[r²SCAN] ordered W0.5Mo0.5O3 in P4mm, neutral antisite Mo on the W sublattice, 32 atoms/cell: mean outward shift of the defect site's first shell of neighbours = -0.009 Å, largest shift of a host atom = 0.021 Å
[GGA-PBE] tungstia (WO3) in P-42_1m, neutral W vacancy defect, 32 atoms/cell: mean outward shift of the defect site's first shell of neighbours = -0.284 Å, largest shift of a host atom = 1.641 Å
[r²SCAN] Li2AuCd in Fm-3m, neutral Au-on-Li antisite, 32-atom cell: mean outward shift of the defect site's first shell of neighbours = 0.093 Å, largest shift of a host atom = 0.104 Å
[r²SCAN] TiMoC2 in R-3m, neutral Ti-on-Mo antisite, 28-atom cell: mean outward shift of the defect site's first shell of neighbours = -0.018 Å, largest shift of a host atom = 0.021 Å
[GGA-PBEsol] ordered Hf0.5Zr0.5O2 in C2/m, neutral Hf vacancy defect, 36 atoms/cell: mean outward shift of the defect site's first shell of neighbours = 0.228 Å, largest shift of a host atom = 0.421 Å
[GGA-PBEsol] NiAl4 in C2/m, neutral Al vacancy defect, 30 atoms/cell: mean outward shift of the defect site's first shell of neighbours = -0.065 Å, largest shift of a host atom = 0.527 Å
[GGA-PBEsol] CsCaI2Br in Pmmm, neutral antisite I on the Br sublattice, 30 atoms/cell: mean outward shift of the defect site's first shell of neighbours = 0.110 Å, largest shift of a host atom = 0.110 Å
[GGA-PBE] CoNiGe2 in Pmn2_1, neutral antisite Ni on the Co sublattice, 32 atoms/cell: mean outward shift of the defect site's first shell of neighbours = 0.015 Å, largest shift of a host atom = 0.108 Å